Calculations on Nb$_2$Ru$_3$Sn (No. 65) with r2SCAN meta-GGA yield a magnetic moment per atom of 0.0 μB per atom.
Calculations on K$_6$CuSi$_2$O$_8$ (No. 2) with r2SCAN meta-GGA yield a band gap pressure coefficient of 2.9 meV/GPa, a computed hydrostatic deformation potential of the gap (dE_g/dlnV) of -0.12 eV, a computed a$_V$ (lowest direct gap) of -0.18 eV, a d ln M/d ln V of 0.06 and a bulk modulus under hydrostatic loading of 40.3 GPa.